Calculated properties

Compound & Case & Theory & Remark & log10 of the forward prefactor in s⁻¹ at 250 °C, with the adsorbed state as the initial state & lg(k/s⁻¹) for the reaction starting from the adsorbed state, 250 °C \\
\hline
clean (110) facet of W & reaction [C3H4F3S]* + HfCl4 → Cl* + [C3H4F3S]HfCl3 at a full inhibitor layer of CF3C2H4SH (bound by CF3C2H4SH → C3H4SF3* + ½ H2; 6.1 per nm²), 1.48 nm² surface unit cell, gas-phase pressure of 10 Pa & transition-state theory on r2SCAN+rVV10 & not checked against measurements; a structure isn't fully relaxed; from a constrained structure, not a true saddle; with estimated vibrations & 11.3 & -33.4 \\